BaSn<sub>2</sub>Te<sub>3</sub> (0 1 0) surface (P-1), 20.9 Å film by PET-OMAD-S (machine-learned potential) => surface energy 0.33 J/m²
ScPd<sub>4</sub>Au (Cmmm) by PET-OMAD-S (machine-learned potential) => Hill shear modulus 60.65 GPa, E<sub>VRH</sub> 161.8 GPa, Poisson's ratio (Voigt–Reuss–Hill average) 0.334, polycrystalline longitudinal sound velocity 4.508 km/s, polycrystalline shear wave velocity 2.252 km/s, θ<sub>D</sub> from elastic constants 302.0 K
ordered Rb<sub>0.8</sub>K<sub>0.2</sub>F (1 0 0) surface (I4/mmm), 5.9 Å film by HISS+SOC => calculated bandgap energy 6.66 eV
Mn2PtNi9 (Cmmm), neutral Ni vacancy (site 3 of 4), 24-atom cell, from the pure elements by rev-vdW-DF2 (remark: doubtful: it includes the strain energy of another functional's geometry) => E<sub>form</sub> 1.78 eV
LaYS<sub>3</sub> (1 0 0) surface (P2<sub>1</sub>/m), 15.6 Å film by HSE06 hybrid DFT => calculated bandgap energy 1.96 eV
Zr3Ta2C5 (C2/m), (100) surface, 9.3 Å film by HSE06 hybrid DFT => calculated bandgap energy 0.00 eV
MgLa<sub>2</sub>SiO<sub>6</sub> (I4/m), substitutional lithium on the magnesium site, 1 in 4 by vdW-DF-cx (remark: doubtful) => net spin magnetisation per cell 0.001 μ_B, highest spin moment of any atom 0.000 μ_B
CdSnF<sub>6</sub> (P4/mmm) by GAM => calculated bandgap energy 0.00 eV
CuAl<sub>6</sub> (R-3) by TM => DOS near E<sub>F</sub> (about ±0.4 eV) 0.399 states/eV per atom
VPt<sub>4</sub>S<sub>3</sub>Se<sub>7</sub> (Cm), 2D form, 1 layer by rVV10 (remark: doubtful) => electron affinity χ 4.91 eV
Sc<sub>2</sub>SbSe (0 0 1) surface (Pmmn), 13.8 Å film by DFT (PBEsol) => DOS near E<sub>F</sub> (about ±0.2 eV) 0.544 states/eV per atom
RbFeMo<sub>2</sub>O<sub>8</sub> (10-10) surface (P-3), 4.9 Å film by HSE06 hybrid DFT (remark: not the ground state) => calculated bandgap energy 3.36 eV
Co<sub>5</sub>Si (P4/mmm) by DFT (PBEsol) => DOS near E<sub>F</sub> (about ±0.2 eV) 1.004 states/eV per atom, spin polarization around the Fermi energy -61.84 %, highest spin moment of any atom 1.744 μ_B
SrHN (0 1 0) surface (Cmcm), 12.6 Å film by HSE06 hybrid DFT => surface energy 0.58 J/m²
Pd<sub>4</sub>Au<sub>3</sub>In<sub>2</sub> (1 0 0) surface (C2/m), 8.3 Å film by HSE06 hybrid DFT => work function 4.57 eV
GaSn<sub>2</sub>Sb (I-42d), substitutional lead on the gallium site, 1 in 8 by BEEF-vdW (remark: doubtful: it includes the strain energy of another functional's geometry) => substitution energy E<sub>sub</sub> 0.63 eV
Ti<sub>2</sub>Rh<sub>4</sub>Ni<sub>2</sub>B (I4/mmm) by PET-OMat-S (machine-learned potential) => elastic constant C<sub>44</sub> 88.95 GPa, Poisson's ratio (Voigt–Reuss–Hill average) 0.318, polycrystalline longitudinal sound velocity 6.031 km/s, polycrystalline shear wave velocity 3.116 km/s, θ<sub>D</sub> from elastic constants 443.3 K
Mg<sub>2</sub>LaZn<sub>2</sub>, (100) slab, about 9 Å thick (on the ordered crystal's own axes), with Y for the outermost La by DFT (PBEsol) => mean nearest-neighbour distance 2.702 angstrom, vertical height h between the lowest and highest atoms 6.434 angstrom, substituent–host nearest-neighbor distance in the film 2.958 angstrom
ordered AlP<sub>0.125</sub>As<sub>0.625</sub>Sb<sub>0.25</sub> (Pm), neutral arsenic-on-aluminum antisite (site 2 of 8), 48-atom cell, from the pure elements by LAK (remark: doubtful: it includes the strain energy of another functional's geometry) => E<sub>form</sub> 2.69 eV
Fr<sub>5</sub>AuBr<sub>4</sub> (I4/mmm) by DFT (PBEsol) => elastic constant C<sub>13</sub> 3.37 GPa, elastic constant C<sub>33</sub> 28.71 GPa, elastic constant C<sub>44</sub> 2.61 GPa, Poisson's ratio (Voigt–Reuss–Hill average) 0.309, polycrystalline longitudinal sound velocity 1.839 km/s, polycrystalline shear wave velocity 0.966 km/s
Ti<sub>2</sub>GeO<sub>6</sub> (C2/c), substitutional gallium on the germanium site, 1 in 4 by mBEEF (remark: doubtful: it includes the strain energy of another functional's geometry) => substitution energy E<sub>sub</sub> 2.29 eV
ZnIn8 (I4/mmm), (110) surface, 14.0 Å film by r2SCAN meta-GGA => work function 4.07 eV
chalcopyrite CuGaSe2 (I-42d), Hf substituting for Ga, 12.5% Hf by r2SCAN meta-GGA => lattice parameter a 5.618 angstrom, lattice parameter c 11.26 angstrom, doped-site bond distance d<sub>avg</sub>, averaged over the 4 nearest neighbours 2.547 angstrom, relative change in mean atomic volume 1.698 %
TaNb<sub>2</sub>MoGe<sub>8</sub> (Pm), neutral germanium vacancy (site 8 of 8), 24-atom cell by DFT (PBEsol) => DOS near E<sub>F</sub> (about ±0.4 eV) 0.546 states/eV per atom